amorphous SiO2 with 4.1 OH per 100 Å² of surface, reaction O-H* + Hf(MeCp)2Me2 → O-Hf(MeCp)2Me* + CH4 (Hf(MeCp)2Me2 = dimethylbis(methylcyclopentadienyl)hafnium) at a full inhibitor layer of bis(dimethylamino)dimethylsilane (bound by SiMe2(NMe2)2 + H* → SiC4H12N* + C2H7N; 2.1 per nm²), 1.45 nm² cell, gas at 10 Pa by transition-state theory on ωB97M-V//r2SCAN+rVV10 (remark: not checked against measurements; one patch of a glass that a learned potential made; the slab has a lower form; with estimated vibrations) -> Arrhenius activation energy of the reaction from the adsorbed state at 250 °C 1.48 eV, base-10 logarithm of the unimolecular rate constant from the adsorbed state in s⁻¹ at 250 °C -2.8, log10 k_r (reverse reaction, k_r in s⁻¹) at 250 °C -7.4, log10 of the reaction probability per surface collision at 250 °C -12.6